Computed values

crystal & symmetry & system & functional & density of electronic states g(E) within roughly 0.2 eV on either side of the Fermi level [states/eV per atom] & average electron speed at the Fermi level [10⁵ m/s] \\
\hline
GeH & P4$_{2}$/mmc & - & DFT-PBE & 0.296 & 10.94 \\
NbBGe2 & R3m & at 5 GPa & DFT-PBE & 0.320 & 6.663 \\